First-principles data

Ga$_3$AgAs$_2$Se$_2$ (P$\bar{4}$m2, No. 115), substitutional Al impurity at the Ga site (next to 2 As and 2 Se), 1-in-12 replacement by PET-MAD-S 1.6+D3(BJ) (machine-learned potential) => energy of substitution -0.53 eV
GaAu$_2$MgBa (I$\bar{4}$m2, No. 119), substitutional In impurity at the Au site, 1-in-10 replacement by r2SCAN+SOC (remark: doubtful: it includes the strain energy of another functional's geometry) => energy of substitution 0.66 eV
AlZn$_3$ (P4/mmm, No. 123), substitutional Ni impurity at the Zn site (next to 4 Al and 8 Zn), 1-in-24 replacement by PET-OMat-S (machine-learned potential) => energy of substitution -0.69 eV
IrNiSr$_3$O$_6$ (R$\bar{3}$c, No. 167), substitutional Al impurity at the Ni site, 1-in-4 replacement by DFT (r2SCAN) => energy of substitution -4.55 eV
BiScBa$_2$O$_6$ (Fm$\bar{3}$m, No. 225), substitutional Hf impurity at the Bi site, 1-in-4 replacement by SevenNet-0 (machine-learned potential) => energy of substitution -7.05 eV
Cu$_2$ScYO$_2$Se$_2$ (P4mm, No. 99), substitutional Ca impurity at the Y site, 1-in-4 replacement by DFT (r2SCAN) => energy of substitution 1.53 eV
V$_2$NbTa$_3$C$_6$ (P4mm, No. 99), substitutional Hf impurity at the vanadium site (site 1 of 2), 1-in-8 replacement by r2SCAN+SOC (remark: doubtful: it includes the strain energy of another functional's geometry) => energy of substitution -1.27 eV
Ti$_4$HfC$_2$N$_3$ (R3m, No. 160), substitutional Nb impurity at the Ti site (site 3 of 4), 1-in-16 replacement by DFT (PBEsol) => energy of substitution 0.92 eV
IrNb (P4/mmm, No. 123), substitutional Sc impurity at the Ir site, 1-in-16 replacement by DFT (PBEsol) => energy of substitution 1.37 eV
Cu$_2$AuPd$_5$ (I4/mmm, No. 139), substitutional Ag impurity at the Cu site, 1-in-8 replacement by PET-OMat-S (machine-learned potential) => energy of substitution 0.18 eV
chalcopyrite CdGeAs2 (I-42d), Au substituting for Ge, 1 in 8 by MS1 (remark: doubtful: it includes the strain energy of another functional's geometry) => energy of substitution 1.33 eV
YInO3 (P63cm), Nb substituting for In, 1 in 6 by r2SCAN+D3(BJ)-ATM (remark: doubtful: it includes the strain energy of another functional's geometry) => energy of substitution -1.66 eV